| Compound | Space group | Theory | Remark | Mixing enthalpy with respect to Cmmm NbTa5 and Cmmm NbRu5 [meV/atom] |
|---|---|---|---|---|
| intermetallic NbTa2Ru3 | Cmmm | DFT (r2SCAN) | doubtful: the cell and its end members may not have kept one structure | -215.2 |